{"formula": "SrGaP", "sg": "Pnma", "case": "Te-on-P substitution, 1 of 8 replaced", "xc": "MACE-MPA-0 (machine-learned potential)", "remark": "doubtful: it relaxed to a cell whose proportions differ from the given one's by over 8%", "substitution energy [eV]": -0.14}
{"formula": "K2CuNbSe4", "sg": "Fddd", "xc": "r2SCAN+rVV10", "theoretical smallest direct gap [eV]": 2.032}
{"formula": "Mg₃Cd₃Se₄Te₂", "sg": "P1", "case": "neutral vacant Cd site (site 2 of 3), supercell size: 24 atoms, reference: pure elements", "xc": "DFT-PBEsol", "remark": "doubtful", "formation energy [eV]": 3.42}
{"formula": "Ti₄GaGeN₂", "sg": "P6̄m2", "case": "Zn-on-Ga substitution, 1 of 4 replaced", "xc": "DFT-r2SCAN", "substitution energy [eV]": 0.63}
{"formula": "Ba₃CaFe₂O₉", "sg": "P3̄m1", "case": "Al-on-Fe substitution, 1 of 4 replaced", "xc": "SCAN+rVV10", "remark": "doubtful: it includes the strain energy of another functional's geometry", "substitution energy [eV]": -1.90}
{"formula": "CoPt₂Ni", "case": "slab model of the (100) surface, ~9 Å thick ({110} of the parent tetragonal lattice)", "xc": "DFT-HSE06", "net magnetization [μB/atom]": 0.99}
{"formula": "ordered Hg₀.₃₇₅Zn₀.₆₂₅S", "sg": "Pm", "case": "neutral vacant S site (site 7 of 8), supercell size: 32 atoms, reference: pure elements", "xc": "DFT (LDA)", "remark": "doubtful: it includes the strain energy of another functional's geometry", "formation energy [eV]": 2.74}
{"formula": "GaAlAsSb", "sg": "P3m1", "case": "Bi-on-Sb substitution (next to 4 Ga), 1 of 9 replaced", "xc": "DFT-HSE06", "remark": "doubtful", "theoretical largest energy gap near the Fermi level [eV]": 0.249}
{"formula": "CaIrGa₄", "sg": "Pmma", "xc": "DFT-HSE06", "remark": "doubtful: it includes the strain energy of another functional's geometry", "formation energy per atom [eV/atom]": -0.59}
{"formula": "iridium trifluoride (IrF₃)", "sg": "R3̄c", "case": "(101̄0)-oriented surface, 5.7-Å-thick slab", "xc": "DFT-PBEsol", "electron affinity (EA) [eV]": 5.95}
{"formula": "KH3Cu2P2O8F2", "sg": "C2/m", "case": "neutral F interstitial, 36-atom cell, from the pure elements", "xc": "SevenNet-0 (machine-learned potential)", "formation energy [eV]": -0.94}
{"formula": "PdNi₂Ge₂Si", "sg": "P4mm", "xc": "MACE-MPA-0 (machine-learned potential)", "C44 [GPa]": 36.55, "Poisson's ratio (Voigt–Reuss–Hill average)": 0.357, "longitudinal sound velocity v_l (polycrystalline) [km s⁻¹]": 4.649, "S-wave velocity of the polycrystalline material [km s⁻¹]": 2.194, "Debye characteristic temperature from elastic data [K]": 303.8}